## non-crystalline Ga-Zn oxide of metal composition Ga:Zn = 5:1, Ga atom (neighbours O at 1.83, 1.84, 1.84 and 1.87 Å; nearest metal Ga at 2.86 Å; 2.46 Å from the defect) at an O vacancy (charge +2; the missing O was bonded to 3 Ga; nearest metals Ga at 2.2 Å, Ga at 2.4 Å, Ga at 2.5 Å, Ga at 2.5 Å and Ga at 2.8 Å)
r2SCAN ΔSCF results
remark: not checked against measurements; a learned potential made the glass; includes a lasting rearrangement of the glass; without the cell's charged background, about 0.2 eV higher per unit of positive charge
Ga 2p chemical shift in binding energy, referenced to the average of all Ga sites in the defect-free film: 0.61 eV

## dissociation of adsorbed Si3H8 into adsorbed SiH3SiH2SiH2 and H on the Si/Ti-terminated Ti5Si3(0001) surface
harmonic transition-state theory on RPBE//rev-vdW-DF2 results
remark: the program warned about an electronic state; it probably has a faster way to split
200 °C forward rate constant, log10(k/s⁻¹): 7.8
300 °C forward rate constant, log10(k/s⁻¹): 8.6
400 °C forward rate constant, log10(k/s⁻¹): 9.1
log10 of the fraction of gas-phase collisions with the surface that lead to reaction at 300 °C: 0.0

## single-layer AgLaP2S6 with the CuInP2S6 structure, undistorted form, lattice and atoms fully relaxed
r2SCAN+rVV10 results
remark: not checked against measurements
energy difference ΔE vs. the polar structure: 105.24 meV per 10-atom cell

## Fe_B defect in a freestanding h-BN monolayer
r2SCAN+rVV10 results
remark: depends on the cell's size; not checked against measurements
neutral formation energy E_form (μ_Fe from bcc Fe, μ_B from α-B): 6.12 eV

## wurtzite ZnO with Na on 8.33% of the cation sites and compensating vacancies on 4.17% of the O sites, stress-free, one quasi-random Zn44Na4O46 cell, lowest unconstrained path found for polarization reversal in 48 formula units
r2SCAN results
remark: not checked against measurements
energy barrier to polarisation reversal, ΔE_b: 45.6 meV per formula unit

## wurtzite AlN [P6_3mc, No. 186], (B_Al + Ca_Al) complex, most favourable atomic arrangement for each defect charge
DD-r2SCAN results
remark: not checked against measurements
lowest principal value of the defect elastic dipole, q = +1, Fermi energy at the valence-band maximum (expansion positive): 3.5 eV
intermediate principal component of the defect elastic dipole in charge state +1, Fermi energy at the valence-band maximum, positive for a defect that expands the host: 12.3 eV
most positive principal value of the elastic dipole tensor for charge state +1, Fermi level pinned at the VBM (positive for an expansive defect): 18.5 eV

## bare TiN(100), ordered monolayer of the sulfonic acid C4H10O3S (R-SO3H → RSO3* + ½ H2, R = butyl), 4.48 molecules per nm², 2 per cell
r2SCAN+rVV10 on rev-vdW-DF2 geometries results
remark: this kind of calculation missed its lab check; such changes were mostly too negative
change in work function after coating (Δφ): 1.21 eV

## amorphous indium gallium zinc oxide with an atomic ratio of In:Ga:Zn = 3:2:1, In atom (with a share of the trapped electrons; neighbours O at 2.11, 2.22 and 2.25 Å; nearest metal In at 2.92 Å; 2.64 Å from the defect) at interstitial H (charge -1; as a hydroxyl; nearest metals Ga at 2.3 Å, Ga at 2.5 Å, In at 2.6 Å, In at 3.1 Å and In at 3.2 Å)
r2SCAN results
remark: such values missed their lab check, which had only other elements; a learned potential made the glass; metals trap two of the electrons, and in HSE06 such forms are almost never as stable as charge +1; includes a lasting rearrangement of the glass
C_Q (e²qQ/h) of ¹¹⁵In: -338 MHz
asymmetry η_Q of the quadrupole coupling tensor: 0.32

## otherwise H-passivated Si(001)-2×1 surface, reaction GeH3SiH3(g) → GeH3* + SiH3* (dissociative adsorption) at neighbouring atoms of two dimers in one row (bare Si and bare Si), lateral cell area of 2.36 nm²
RPBE//r2SCAN+rVV10 results
remark: not checked against measurements; other bonds change too; the product isn't quite the equation's
E_rxn (product vs. separated reactants): -0.75 eV

## gas-phase dissociative electron attachment e⁻ + MnCp(CO)2(NH3) → MnCp(CO)(NH3)⁻ (as loosely held pieces) + CO
r2SCAN-D4//ωB97X-D3(BJ) results
remark: not checked against measurements; the double hybrid and the other functionals disagree
thermodynamic threshold energy at 0 K: 1.69 eV

## α-quartz GeO2, K_Ge
DD-RSH-CAM results
remark: this charge state isn't settled
d_min(K–O), q = +3: 2.56 Å
K displacement from the ideal lattice site, charge state +3: 1.68 Å
d_min(K–O), q = +2: 2.58 Å
K displacement from the ideal lattice site, charge state +2: 1.74 Å
d_min(K–O), q = 0: 2.50 Å
K displacement from the ideal lattice site, charge state 0: 1.45 Å

## hydroxylated wurtzite ZnO(10-10) (OH_t 3.0 nm⁻², OH_br 3.0 nm⁻², H2O 3.0 nm⁻²), N atom (in C6H18N3Sn; bonded to 2 C and Sn; accepting an H bond from O) of the adsorbed product of the step O-H* + Sn(NMe2)4 → O-Sn(NMe2)3* + HNMe2, surface coverage 0.75 nm⁻²
r2SCAN+rVV10 results
remark: the product may have lower forms
length of the N–C bond: 1.47 Å
length of the N–Sn bond: 2.12 Å
H···A hydrogen-bond length (accepted from O): 1.62 Å
height relative to the topmost heavy atom of the surface before adsorption: 1.0 Å

## a-InGaZnO4 (cooling rate 3 K/ps), O atom (bonded to 2 In, 1 Ga and 1 Zn; 2.96 Å from the defect) at an O vacancy with one H 2.3 Å away (charge -1; as H on metal; the missing O was bonded to 2 In and 1 Ga; the metals nearest to the vacant site are Ga at 1.4 Å, In at 1.8 Å, In at 2.2 Å, Ga at 3.3 Å and Zn at 3.5 Å)
r2SCAN results
remark: not checked against measurements; a learned potential made the glass; metals trap two of the electrons, and in HSE06 such forms are almost never as stable as charge +1; without the cell's charged background, about 0.2 eV higher per unit of positive charge; with the core hole its sign may differ
O 1s binding energy shift without final-state effects, relative to the O average in the defect-free film: 0.64 eV
initial-state ΔBE(O 1s) vs. the same atom without the defect: 0.07 eV

## the reaction NiCl2* → NiCl* + Cl* on Ni-terminated δ-Ni2Si(100) (axes b < a < c) precovered with 9.6 O per nm², 1.05 nm² cell
harmonic transition-state theory on rev-vdW-DF2 results
remark: this method missed its lab check on clean surfaces' barriers; the surface itself rearranges; an adsorbed state may be short-lived; it may split as it lands; the layer has a lower arrangement that the search missed; the barrier may be too high, as the path starts above the reactants' lowest state; the layer rearranges into a higher form than its reference, and a lower one may exist; may include a further rebuilding of the surface; the saddle is mainly another motion than the bond's breaking
200 °C forward rate constant, log10(k/s⁻¹): 7.4
300 °C forward rate constant, log10(k/s⁻¹): 8.2
400 °C forward rate constant, log10(k/s⁻¹): 8.8

## Si-N cleavage reaction in silicon nitride wet etching by aqueous OH⁻ (model cluster Si(OH)3-NHSiF3), 3 additional explicit water molecules, 1 M etchant, associative mechanism
LC-ωPBE-D3(BJ)/SMD//B3LYP-D4 results
remark: this method missed its lab check; ωB97M-V's Si-N barriers are far below those from measured etch rates
Gibbs energy of activation at 25 °C taken as the largest increase from the reactants or any preceding minimum: 65.1 kJ/mol
log₁₀(k_TST/s⁻¹) per bond (25 °C, [etchant] = 1 M): 1.4

## non-crystalline In-Zn oxide of metal composition In:Zn = 1:2, Zn atom (bonded to 4 O; 3.24 Å from the defect) at an O vacancy holding two H (charge 0; as two H on metals; the missing O was bonded to 2 In and 2 Zn; nearest metals Zn at 1.9 Å, In at 2.4 Å, Zn at 2.6 Å, In at 2.8 Å and Zn at 3.0 Å)
LAK on r2SCAN geometries results
remark: such values missed their lab check; a learned potential made the glass
⁶⁷Zn NMR quadrupolar coupling parameter C_Q: 23.8 MHz

## non-crystalline Ga-Zn oxide of metal composition Ga:Zn = 1:2, O atom (bonded to 1 Ga and 3 Zn; 2.81 Å from the defect) at an O vacancy holding one H (charge +1; as H on metal; the missing O was bonded to 4 Zn; nearest metals Zn at 1.7 Å, Zn at 2.0 Å, Zn at 2.2 Å, Zn at 2.7 Å and Zn at 3.2 Å)
r2SCAN results
remark: not checked against measurements; a learned potential made the glass; without the cell's charged background, about 0.2 eV higher per unit of positive charge; with the core hole its sign may differ
O 1s binding energy shift without final-state effects, relative to the O average in the defect-free film: 0.00 eV
initial-state ΔBE(O 1s) vs. the same atom without the defect: 0.03 eV

## AlRu [Pm-3m, No. 221], vacancy-mediated migration of Os, on the Al sublattice, in a pair with one Al vacancy
RPBE on r2SCAN geometries results
remark: the same calculation in r2SCAN missed its lab check; an upper bound; a lower path may be missing; the vacancy wasn't relaxed in its final electronic state
activation energy of diffusion at a fixed vacancy concentration: 3.41 eV

## hydroxylated monoclinic HfO2(-111), with 2.3 terminal OH and 2.3 bridging OH per nm², band of the O-H stretch of OH bonded to Hf (one mode per cell) at the reacting site before the step OH* + MeSO3H → O3SMe* + H2O, 1.3 nm² cell
PBEsol results
remark: not checked against measurements
absolute IR intensity A per cell (E-field perpendicular to the surface): 10 km/mol

## the second transition state in the aqueous cleavage of the Si-C bond of Si(OH)F2-CH3 (a cluster model of a low-k organosilicate) by water (helped by ethylenediamine), 3 further explicit waters, etchant at 1 mol/L, associative path; at this point: Si-C breaks and H transfer
B3LYP-D4/C-PCM results
length of the Si–C bond to the leaving group: 2.114 Å
imag. freq. (abs. value): 896 cm⁻¹

## Ti(N(CH3)2)2Cl2 adsorbed on Al-terminated Al3Ti(110) precovered with 17.1 H per nm², lateral cell area: 1.4 nm²
rev-vdW-DF2 results
remark: the layer rearranges into a higher form than its reference, and a lower one may exist; the search may have missed a lower arrangement of the layer
shortest Ti-Al distance (adsorbate Ti, surface Al): 2.75 Å
shortest N-Al distance (adsorbate N, surface Al): 1.98 Å
shortest Cl-Al distance (adsorbate Cl, surface Al): 2.31 Å
r_max(Ti–N), adsorbate-internal bonds: 2.16 Å
r_max(C–N), adsorbate-internal bonds: 1.49 Å
r_max(Ti–Cl), adsorbate-internal bonds: 2.56 Å

## conversion of [Sr(C3H2O4)(H2O)7] to [Sr(C3H2O4)(OH)(H2O)5]⁻ in water by H⁺ dissociation coupled with H2O elimination, ligand, in any protonation state: malonate
r2SCAN-D4/SMD//B3LYP-D4 with 12 explicit outer waters results
remark: the same calculation in ωB97M-V/SMD missed its lab check; the method's mean absolute error on like measurements is 2.6 log units
acid ionization constant (pK_a) at 25 °C: 11.6

## N diffusion along the coincidence interface of Ir(111) with two sheets of graphene, 13:16 surface unit cell match, twist angle 13.9°, graphene strain -0.5% and -0.5%
r2SCAN+rVV10 results
remark: the same calculation in r2SCAN missed its lab check; an idealized interface
activation energy for diffusion along [-101] (including any defect formation energy): 0.96 eV
activation energy for diffusion along [1-21] (including any defect formation energy): 0.96 eV
activation energy in the easiest direction minus the bulk value: -1.32 eV
activation energy in the easiest direction minus the bulk value, plus the segregation energy: -4.35 eV

## interstitial N at the Σ5 (310)[001] symmetric tilt grain boundary in bcc Mo, N boundary coverage Γ = 1/(0.31 nm²), extension normal to the boundary at 0 K with the in-plane lattice clamped, bicrystal with 52 sites, least width 5.2 Å and 13 Å between adjacent boundaries
RPBE results
remark: not checked against measurements
last normal stress before it first gives way: 16.8 GPa

## elementary step CHCHCHCC* + O* → CCHCHCC* + OH* on Ir(100)
optB88-vdW//rev-vdW-DF2 results
remark: the same calculation in rev-vdW-DF2 missed its lab check; a lower minimum lies just before the saddle
E_a relative to separately adsorbed reactants: 0.58 eV

## bare Nb(110), ordered monolayer of the carboxylic acid C11H5F17O2 (R-COOH → RCOO* + ½ H2, R = 1H,1H,2H,2H-perfluorodecyl)
optB88-vdW on rev-vdW-DF2 geometries results
remark: this kind of calculation missed its lab check; at one density or more, a carboxylate has bent over, and binds through its carbon too
grafting density giving the lowest per-molecule energy (of 2.61, 3.26 and 3.72): 3.26 molecules/nm²

## N on Si's site near the interface of pseudomorphic Si0.75Ge0.25 on Si(001), 3.1-Å depth into Si0.75Ge0.25 relative to interface 1, bonded to 4 Si atoms
HSE06 results
remark: one site in one model
net spin moment, q = +1: 0.00 μB
minimum bond length at the N atom (N–Si bond), charge state +1: 1.990 Å
atomic charge of N in the intrinsic atomic orbital basis, charge state +1: -0.79 e

## bare Ag(111), ordered monolayer of the sulfonic acid C18H38O3S (R-SO3H → RSO3* + ½ H2, R = octadecyl), 3.97 molecules per nm², 2 per cell
BEEF-vdW on rev-vdW-DF2 geometries results
remark: not checked against measurements
average reaction energy per adsorbate (uncoated surface and gas as reference, negative = favourable): -1.54 eV
WF of the uncoated surface: 4.67 eV

## 4H-SiC [P63mc], Al on Si's site next to F on C's site, in its lowest form at each charge
DD-r2SCAN results
remark: not checked against measurements
lowest principal elastic dipole moment at charge 0 (positive sign: defect expands the lattice): -2.3 eV
second-largest principal component of the elastic dipole tensor for charge state 0 (positive if the defect expands the lattice): 9.2 eV
P_1 in the 0 charge state (elastic dipole principal values ordered P_1 ≥ P_2 ≥ P_3, positive for dilatation of the crystal): 24.0 eV

## SiH2Cl2* → SiHCl2* + H* on Si-terminated C54-TiSi2(111) with preadsorbed CH3 at 10.3 nm⁻², lateral cell area: 1.36 nm²
r2SCAN+rVV10//rev-vdW-DF2 results
remark: the same calculation in rev-vdW-DF2 missed its lab check on clean surfaces' barriers; the layer has a lower arrangement that the search missed; the surface itself rearranges; counts from the reactant's rearranged layer; may include a further rebuilding of the surface; the barrier may be too low, as DFT didn't follow the whole path
transition-state energy referenced to the vapour-phase reactant: 1.65 eV

## single adatom of W on Al(111) with one quarter of its top-layer sites taken by Ru
r2SCAN+rVV10 results
remark: not checked against measurements; the adatom is metastable, as it's lower once it enters or rearranges the surface; the adatom is partly embedded, or the surface buckles under it; functionals disagree on its spin; the added element's arrangement is assumed
hopping diffusion barrier E_hop along the lowest-barrier direction: 2.624 eV

## reaction Ru(cymene)(chd)* → Ru(chd)* + cymene* on Ru(10-11), chd: 1,3-cyclohexadiene, cymene: p-cymene
r2SCAN+rVV10//rev-vdW-DF2 results
remark: this method puts whole depositions too far uphill; an adsorbate's ring lies on the surface, and has nearly left its metal
reaction energy at infinite separation of the adsorbed species: -3.68 eV